Computed values

Task: estimate the DD-r2SCAN result for a substitutional sulfur dopant in diamond (carbon) (net spin 0 μB at charge +2 and 1 μB at charge +1) (remark: such barriers missed their lab check, and real ones can be far lower).
Answer: Marcus hole-capture barrier, q = +1 2.18 eV

Q: What does DD-r2SCAN give for the nitrogen vacancy adjacent to oxygen substituting for nitrogen in beta-silicon nitride (P6₃/m, no. 176) (on the N site with 3 Si neighbours at a mean 1.73 Å and the N site with 3 Si neighbours at a mean 1.74 Å, net spin 1 μB at charge -1 and 0 μB at charge -2) (remark: such barriers missed their lab check, and real ones can be far lower)?
A: The electron capture barrier from Marcus theory (initial charge state -1) is 0.34 eV.

Task: estimate the r2SCAN result for nitrogen substituting for oxygen adjacent to nitrogen substituting for oxygen in monoclinic hafnium oxide (P2₁/c, no. 14) (on the O site with 3 Hf neighbours at a mean 2.08 Å and the O site with 3 Hf neighbours at a mean 2.08 Å, net spin 0 μB at charge 0 and 1 μB at charge -1, in a metastable form at charge -1) (remark: it has rearranged away from the named sites; one charge is never the lowest (negative U); the host also self-traps holes; from an extrapolated curve; such barriers missed their lab check, and real ones can be far lower).
Answer: Marcus hole-capture barrier, q = -1 2.19 eV

Q: What does DD-r2SCAN give for Pt on Ti's site in rutile TiO2 (P42/mnm) (net spin 0 μB at charge 0 and 1 μB at charge -1) (remark: depends on the cell's size; the host also self-traps holes; from an extrapolated curve; such barriers missed their lab check, and real ones can be far lower)?
A: The Marcus hole-capture barrier, q = -1 is 1.88 eV.